Calculated properties

When SiO2 (I41/amd) (started as I41/amd) is calculated with MACE-MPA-0+D3(BJ) (machine-learned potential), the formation enthalpy is -2.94 eV/atom. Measurements on SiO2 (α) find a formation enthalpy of -3.146 eV/atom (single crystal, 298.15 K, calorimetry).